Computed values

Formula; System; Functional; Remark; Result
AlH3(N(CH3)3) adsorbed on the Al/Rh-terminated (110) surface of RhAl, precovered with 3.0 CH2CHCH2/nm²; slab cell with a surface area of 1.01 nm²; rev-vdW-DF2; this method missed its lab check on clean surfaces; adsorption energy (negative values indicate binding) -2.32 eV
Ta(CH3)3Cl2 adsorbed on Al-terminated Al3Ta(110) precovered with 17.2 H per nm²; 1.4 nm² cell; r2SCAN+rVV10//rev-vdW-DF2; "the same calculation in rev-vdW-DF2 missed its lab check on clean surfaces; the surface itself rearranges; the layer rearranges into a higher form than its reference, and a lower one may exist; the search may have missed a lower arrangement of the layer; may include a further rebuilding of the surface"; "adsorption energy (negative values indicate binding) -0.92 eV; change in adsorption energy relative to the clean surface (positive = weaker binding) -0.35 eV"
SiMe3(NMe2) adsorbed on fluorinated bixbyite Y2O3(111), with 9.3 F per nm²; molecular adsorption, coverage 0.52 nm⁻²; ωB97M-V//r2SCAN+rVV10; "not checked against measurements; one of several forms of this termination"; E_ads (negative for stable adsorption) -1.03 eV
TaCl5 adsorbed on the bare (111) facet of Ni; molecular adsorption, coverage 1.20 nm⁻²; r2SCAN+rVV10; this method missed its lab check; E_ads (negative for stable adsorption) -3.07 eV
HNMe2 adsorbed on bare Ge(111), with adatoms and rest atoms (2×2); molecular adsorption, coverage 0.60 nm⁻²; rev-vdW-DF2//r2SCAN+rVV10; the same calculation in r2SCAN+rVV10 missed its lab check; E_ads (negative for stable adsorption) -0.66 eV
HNMe2 adsorbed on bare Ag(111); coverage 0.87 per nm², intact; rev-vdW-DF2; the same calculation in r2SCAN+rVV10 missed its lab check; E_ads (negative for stable adsorption) -0.70 eV
Si2H6 adsorbed on Si-terminated C54-TiSi2(111) precovered with 3.9 (Cp) per nm²; 1.82 nm² cell; rev-vdW-DF2; "this method missed its lab check on clean surfaces; the layer has a lower arrangement that the search missed"; adsorption energy (negative values indicate binding) -0.35 eV
adsorbed I atom on the Si-terminated (011) surface of IrSi (cell axes b < a < c) carrying 7.6 preadsorbed Si per nm²; slab cell with a surface area of 1.57 nm²; optB88-vdW//rev-vdW-DF2; "the same calculation in rev-vdW-DF2 missed its lab check on clean surfaces; the surface itself rearranges"; "adsorption energy (negative values indicate binding) -2.59 eV; change in adsorption energy relative to the clean surface (positive = weaker binding) -0.04 eV"
AlH3(N(CH3)3) adsorbed on Al-terminated RuAl(100) precovered with 13.0 F per nm²; 1.07 nm² cell; RPBE//rev-vdW-DF2; "the same calculation in rev-vdW-DF2 missed its lab check on clean surfaces; the layer rearranges into a higher form than its reference, and a lower one may exist; an adsorbed state may be short-lived"; "adsorption energy (negative values indicate binding) -0.69 eV; change in adsorption energy relative to the clean surface (positive = weaker binding) 0.59 eV"
Ru(C6H6)(tmm) adsorbed on Ru(0001) precovered with 7.5 CO per nm²; 1.59 nm² cell, tmm: trimethylenemethane; optB88-vdW//rev-vdW-DF2; the same calculation in rev-vdW-DF2 missed its lab check on clean surfaces; "adsorption energy (negative values indicate binding) -1.69 eV; change in adsorption energy relative to the clean surface (positive = weaker binding) -0.04 eV"
EtOH adsorbed on GaN(0001), with three F for every four top Ga atoms; coverage 0.95 per nm², intact; rev-vdW-DF2//r2SCAN+rVV10; "not checked against measurements; the slab has an unscreened polarization field; a bond of the surface opens"; E_ads (negative for stable adsorption) -1.84 eV
(CH3)3CNH2 on CH2CHCH2-precovered Mo(110) (2.7 CH2CHCH2/nm²); slab cell with a surface area of 1.12 nm²; rev-vdW-DF2; this method missed its lab check on clean surfaces; "adsorption energy (negative values indicate binding) -0.89 eV; change in adsorption energy relative to the clean surface (positive = weaker binding) 0.45 eV"
GaEt3 adsorbed on Si(110), with one H on each top Si atom; molecular adsorption, coverage 0.80 nm⁻²; RPBE-D3//r2SCAN+rVV10; not checked against measurements; E_ads (negative for stable adsorption) -0.54 eV
hexafluorobutadiene adsorbed on bare TiN(111), ending in Ti; molecular adsorption, coverage 1.08 nm⁻²; vdW-DF2; "the same calculation in r2SCAN+rVV10 missed its lab check; at best metastable, as a reacted form is lower in r2SCAN+rVV10"; E_ads (negative for stable adsorption) -0.43 eV
Rh(acac)(cod) adsorbed on Rh(211) precovered with 5.6 CH3 per nm²; 1.78 nm² cell, acac: acetylacetonate, cod: 1,5-cyclooctadiene; r2SCAN+rVV10//rev-vdW-DF2; "the same calculation in rev-vdW-DF2 missed its lab check on clean surfaces; the slab's lower magnetic state isn't used"; "adsorption energy (negative values indicate binding) -1.62 eV; change in adsorption energy relative to the clean surface (positive = weaker binding) 2.63 eV"
Al(CH3)3 adsorbed on Al-terminated θ-CuAl2(001) precovered with 2.2 Me-amd per nm²; 1.83 nm² cell, Me-amd: N,N'-dimethylacetamidinate; optB88-vdW//rev-vdW-DF2; "the same calculation in rev-vdW-DF2 missed its lab check on clean surfaces; the layer has a lower arrangement that the search missed"; adsorption energy (negative values indicate binding) -1.32 eV
O2 adsorbed on hydroxylated monoclinic ZrO2(-111), with 2.3 terminal OH, 2.3 bridging OH and 2.3 H2O per nm²; coverage 0.75 per nm², intact; HSE06-D3//r2SCAN+rVV10; not checked against measurements; E_ads (negative for stable adsorption) -0.17 eV
C2H4 adsorbed on the bare (0001) facet of Ti; molecular adsorption, coverage 0.84 nm⁻²; rev-vdW-DF2; "the same calculation in r2SCAN+rVV10 missed its lab check; the program warned about an electronic state; at best metastable, as a reacted form is lower in r2SCAN+rVV10"; E_ads (negative for stable adsorption) -2.29 eV
CoCp2 adsorbed on Si0.5Ge0.5(100), with OH on each dimer's Si and H on its Ge, on alternate sides of the row; coverage 0.82 per nm², intact; RPBE-D3//r2SCAN+rVV10; "not checked against measurements; one random arrangement of the alloy"; E_ads (negative for stable adsorption) -0.71 eV
bare m-WO3(001) with adsorbed OH; molecular adsorption, coverage 0.92 nm⁻²; r2SCAN+rVV10; not checked against measurements; E_ads (negative for stable adsorption) -1.07 eV
aniline adsorbed on bare tetragonal SrTiO3(001), TiO2-ended; molecular adsorption, coverage 0.83 nm⁻²; rev-vdW-DF2//r2SCAN+rVV10; the real surface's reconstruction is left out; E_ads (negative for stable adsorption) -1.32 eV
Si2Cl6 adsorbed on Co/Si-terminated CoSi(100) precovered with 20.5 Co per nm²; 1.17 nm² cell; r2SCAN+rVV10//rev-vdW-DF2; "the same calculation in rev-vdW-DF2 missed its lab check on clean surfaces; the energy of spin polarization is rev-vdW-DF2's; it may split as it lands; the slab's lower magnetic state isn't used"; adsorption energy (negative values indicate binding) -1.44 eV
ZnEt2 adsorbed on fluorinated hexagonal La2O3(0001), with 15.0 F per nm²; coverage 0.83 per nm², intact; r2SCAN+rVV10; "not checked against measurements; one of several forms of this termination; the surface is metastable, as it has a lower form"; E_ads (negative for stable adsorption) -0.75 eV
CH3 adsorbed on Al-terminated Al3Ti(110) precovered with 17.1 Al per nm²; 1.4 nm² cell; RPBE//rev-vdW-DF2; the same calculation in rev-vdW-DF2 missed its lab check on clean surfaces; "adsorption energy (negative values indicate binding) -1.66 eV; change in adsorption energy relative to the clean surface (positive = weaker binding) -0.05 eV"
AlH3(N(CH3)3) adsorbed on Al/Ni-terminated NiAl(110) precovered with 3.0 (EtCp) per nm²; slab cell with a surface area of 1.64 nm²; r2SCAN+rVV10//rev-vdW-DF2; the same calculation in rev-vdW-DF2 missed its lab check on clean surfaces; adsorption energy (negative values indicate binding) -1.43 eV
CH3CH2I(ads) on Ir(111) with an initial EtCp coverage of 1.9 per nm²; slab cell with a surface area of 1.61 nm²; rev-vdW-DF2; this method missed its lab check on clean surfaces; adsorption energy (negative values indicate binding) -0.93 eV
SiH3N(CH3)2 adsorbed on the Si-terminated NiSi2(111) surface pre-covered by 8.7 Cl nm⁻²; slab cell with a surface area of 1.15 nm²; r2SCAN+rVV10//rev-vdW-DF2; "the same calculation in rev-vdW-DF2 missed its lab check on clean surfaces; the surface itself rearranges"; adsorption energy (negative values indicate binding) -0.38 eV
PH3 on wurtzite ZnO(0001) fluorinated with 5.6 nm⁻² bridging F; molecular adsorption, coverage 0.92 nm⁻²; RPBE-D3//r2SCAN+rVV10; "not checked against measurements; the slab has an unscreened polarization field; a bond of the surface opens"; E_ads (negative for stable adsorption) -0.90 eV
CoCp2 adsorbed on fluorinated β-Ga2O3(010), with 2.9 terminal F and 8.7 bridging F per nm²; coverage 0.73 per nm², intact; ωB97M-V//r2SCAN+rVV10; "not checked against measurements; the surface is metastable, as it has a lower form; a bond of the surface opens"; E_ads (negative for stable adsorption) -1.70 eV
SiH3CH3 adsorbed on Si-terminated CoSi2(111) precovered with 5.4 Co per nm²; 1.12 nm² cell; optB88-vdW//rev-vdW-DF2; "the same calculation in rev-vdW-DF2 missed its lab check on clean surfaces; an adsorbed state may be short-lived; it may split as it lands"; adsorption energy (negative values indicate binding) -1.75 eV
HNMe2 adsorbed on hydroxylated α-Al2O3(0001), with 5.1 terminal OH and 5.1 bridging OH per nm²; coverage 0.73 per nm², intact; HSE06-D3//r2SCAN+rVV10; "not checked against measurements; at best metastable, as a reacted form is lower in r2SCAN+rVV10; a bond of the surface opens"; E_ads (negative for stable adsorption) -1.30 eV
TDMAHf adsorbed on clean ZrN(100); molecular adsorption, coverage 0.73 nm⁻²; rev-vdW-DF2; the same calculation in r2SCAN+rVV10 missed its lab check; E_ads (negative for stable adsorption) -2.97 eV